r²SCAN gives Ba7Pd(BO3)6 in R-3 (remark: without LO-TO splitting) a highest optical phonon frequency at Γ of 1322 cm^-1.